## AuC16Si15 (Cm, No. 8)
N12 results
maximum site-projected spin moment: 0.551 Bohr magnetons

## CrIn2O6Sc (R3, No. 146)
AM05 results
maximum site-projected spin moment: 2.754 Bohr magnetons

## Co2TlSe2 (I4/mmm), (101) surface, 3.6 Å film
PBEsol+SOC results
remark: doubtful
maximum site-projected spin moment: 0.513 Bohr magnetons

## alpha-Ge3N4, Re_Ge (site 2 of 2), substitution level 1/12
DFT (r2SCAN) results
remark: doubtful: two programs disagree under PBEsol
maximum site-projected spin moment: 0.473 Bohr magnetons